Calculated properties

the aqueous cleavage of the Si-Si bond of SiH(OSiH3)(SiH3)-SiH3 (a cluster model of silicon's native oxide) by water (helped by H3PO4), 3 further explicit waters, etchant at 1 mol/L, associative path by r²SCAN-D4/SMD//B3LYP-D4 (remark: this method missed its lab check; in ωB97M-V/SMD it lies below a neighboring minimum, so is no barrier from that side) → ΔG‡ of TS3 (step with 2 H transfers) with respect to the separated reactants at 25 °C 72.7 kJ/mol
SiF3-Si(GeH3)3/H2O etch reaction (SiGe cluster model, Si-Si bond breaking, aqueous), microsolvated by 3 additional waters, in pure water, associative channel by LC-ωPBE-D3(BJ)/SMD//B3LYP-D4 (remark: this method missed its lab check; in ωB97M-V/SMD it lies below a neighboring minimum, so is no barrier from that side) → ΔG‡ of TS3 (step with 2 H transfers) with respect to the separated reactants at 25 °C 78.7 kJ/mol
Si–H bond-breaking reaction of the model silicon cluster Si(SiH3)2(OH)-H with OH⁻ in water, associative pathway, 3 additional explicit waters, etchant concentration 1 mol/L by PBE0-D3(BJ)/SMD//B3LYP-D4 (remark: this method missed its lab check; in ωB97M-V/SMD it lies below a neighboring minimum, so is no barrier from that side) → Gibbs free energy change at 25 °C from the isolated reactants to the third transition state (transfer of hydrogen) 21.5 kJ/mol
the aqueous cleavage of the Ga-Sb bond of GaCl2(H2O)-SbH2 (a cluster model of GaSb) by HBr, 3 further explicit waters, etchant at 1 mol/L, its parts already together, a path on which the metal first binds the new group by PBE0-D3(BJ)/SMD//B3LYP-D4 (remark: this method missed its lab check; in ωB97M-V/SMD it lies below a neighboring minimum, so is no barrier from that side; the vibrations don't confirm a saddle; includes the metal's uptake of water; the metal may hold too few waters) → free energy at 25 °C of the third activated complex (cleavage of the Ga-Sb bond) with the separated reactants taken as zero 52.9 kJ/mol